PBEsol run on Zr₃FeSi₃ (C2/m, #12), Co substitutional on Fe, 1 in 6 finished: energy of substitution = -0.24 eV